Calculated properties

Formula & Symmetry & Functional & Result \\
\hline
Zn$_3$NiSr & Pm-3m & r2SCAN & unscreened Drude ħω_p 4.05 eV; energy of the lowest-lying plasmon 12.33 eV; solar absorptance of an opaque sample 50 %; daylight transmission at 10 nm thickness 26 %; mean interband ε″ (800–2500 nm) 9.6 \\
SnHfScC & P-3m1 & r2SCAN & unscreened Drude ħω_p 4.19 eV; minimum unscreened ħω_p over polarizations 1.95 eV; energy of the lowest-lying plasmon 15.81 eV; solar absorptance of an opaque sample 47 %; daylight transmission at 10 nm thickness 26 %; spectral width of the indefinite-permittivity range 0.00 eV \\
AgScGe & P-6m2 & r2SCAN & unscreened Drude ħω_p 1.56 eV; minimum unscreened ħω_p over polarizations 1.01 eV; energy of the lowest-lying plasmon 13.81 eV; interband absorption edge 0.40 eV; solar absorptance of an opaque sample 48 %; daylight transmission at 10 nm thickness 21 % \\
AgLaSrSi$_3$ & Fmmm & r2SCAN & unscreened Drude ħω_p 2.82 eV; minimum unscreened ħω_p over polarizations 2.06 eV; energy of the lowest-lying plasmon 13.23 eV; solar absorptance of an opaque sample 56 %; daylight transmission at 10 nm thickness 27 %; spectral width of the indefinite-permittivity range 0.00 eV \\
CuLaBaSi$_3$ & Fmmm & r2SCAN & unscreened Drude ħω_p 2.57 eV; minimum unscreened ħω_p over polarizations 1.96 eV; energy of the lowest-lying plasmon 12.22 eV; solar absorptance of an opaque sample 55 %; daylight transmission at 10 nm thickness 28 %; spectral width of the indefinite-permittivity range 0.00 eV \\
RhCoCr$_2$ & I4/mmm & r2SCAN & unscreened Drude ħω_p 4.22 eV; energy of the lowest-lying plasmon 11.32 eV; solar absorptance of an opaque sample 37 %; daylight transmission at 10 nm thickness 15 %; mean interband ε″ (800–2500 nm) 51 \\
GaIr$_3$Sc$_4$ & P4/mmm & r2SCAN & unscreened Drude ħω_p 3.99 eV; minimum unscreened ħω_p over polarizations 3.52 eV; energy of the lowest-lying plasmon 13.38 eV; −Re(ε)/Im(ε) at a wavelength of 633 nm 0.52; solar absorptance of an opaque sample 42 %; daylight transmission at 10 nm thickness 42 % \\
Zn$_2$La & P6$_3$/mmc & r2SCAN & unscreened Drude ħω_p 3.70 eV; minimum unscreened ħω_p over polarizations 3.34 eV; energy of the lowest-lying plasmon 12.05 eV; −Re(ε)/Im(ε) at a wavelength of 633 nm 0.39; solar absorptance of an opaque sample 32 %; daylight transmission at 10 nm thickness 16 % \\
ThCr2Si2-type Rh$_2$BaAs$_2$ & I4/mmm & r2SCAN & unscreened Drude ħω_p 4.06 eV; minimum unscreened ħω_p over polarizations 3.84 eV; energy of the lowest-lying plasmon 10.81 eV; solar absorptance of an opaque sample 52 %; daylight transmission at 10 nm thickness 36 %; spectral width of the indefinite-permittivity range 0.00 eV \\
SnAu$_2$Ca & Fm-3m & r2SCAN & unscreened Drude ħω_p 6.12 eV; energy of the lowest-lying plasmon 11.64 eV; −Re(ε)/Im(ε) at a wavelength of 633 nm 2.1; solar absorptance of an opaque sample 23 %; daylight transmission at 10 nm thickness 34 %; mean interband ε″ (800–2500 nm) 56 \\
Cu3Au4 & C2/m & r2SCAN & unscreened Drude ħω_p 8.18 eV; minimum unscreened ħω_p over polarizations 7.91 eV; −Re(ε)/Im(ε) at a wavelength of 633 nm 1.3; solar absorptance of an opaque sample 22 %; daylight transmission at 10 nm thickness 41 %; spectral width of the indefinite-permittivity range 0.00 eV \\
Sr2Pd7Al12 & P-6 & r2SCAN & unscreened Drude ħω_p 3.60 eV; minimum unscreened ħω_p over polarizations 2.51 eV; energy of the lowest-lying plasmon 15.07 eV; −Re(ε)/Im(ε) at a wavelength of 633 nm 0.19; solar absorptance of an opaque sample 39 %; daylight transmission at 10 nm thickness 29 % \\
BaRhIn3Sn & Pmma & r2SCAN & unscreened Drude ħω_p 3.32 eV; minimum unscreened ħω_p over polarizations 3.01 eV; energy of the lowest-lying plasmon 11.65 eV; −Re(ε)/Im(ε) at a wavelength of 633 nm 0.12; solar absorptance of an opaque sample 42 %; daylight transmission at 10 nm thickness 21 % \\
Pt$_2$Ca$_2$Si$_3$ & Cmcm & r2SCAN & unscreened Drude ħω_p 3.11 eV; minimum unscreened ħω_p over polarizations 2.59 eV; energy of the lowest-lying plasmon 15.94 eV; solar absorptance of an opaque sample 54 %; daylight transmission at 10 nm thickness 31 %; spectral width of the indefinite-permittivity range 0.00 eV \\
Ga2Al2Sn & P4/mbm & r2SCAN & unscreened Drude ħω_p 8.67 eV; minimum unscreened ħω_p over polarizations 7.89 eV; energy of the lowest-lying plasmon 14.20 eV; −Re(ε)/Im(ε) at a wavelength of 633 nm 3.2; solar absorptance of an opaque sample 8 %; daylight transmission at 10 nm thickness 9 % \\
AlRu$_6$Hf$_5$ & Immm & r2SCAN & unscreened Drude ħω_p 3.83 eV; minimum unscreened ħω_p over polarizations 3.61 eV; energy of the lowest-lying plasmon 15.56 eV; solar absorptance of an opaque sample 50 %; daylight transmission at 10 nm thickness 22 %; spectral width of the indefinite-permittivity range 0.00 eV \\